compound & system & method & remark & result \\
\hline
pristine Mo(110) & reaction MoO2Cl2 → MoO2Cl* + Cl* at a full inhibitor layer of trimethoxy(propyl)silane (bound by Si(nPr)(OMe)3 → SiC5H13O2* + CH2O* + ½ H2; 2.0 per nm²), 1.54 nm² cell & rev-vdW-DF2//r2SCAN+rVV10 & not checked against measurements; the inhibitors move aside, over an unknown barrier & reaction energy to the adsorbed products, relative to the separated reactants -2.26 eV \\
H/Si(110) surface, H-covered everywhere but the reaction site & reaction SbH3(g) → SbH2* + H* (dissociative adsorption) at two bonded surface atoms (bare Si and bare Si), 1.25 nm² cell & r2SCAN+rVV10 & - & Sb-Si bond length of the newly formed bond in the product 2.62 Å; H-Si bond length of the newly formed bond in the product 1.49 Å \\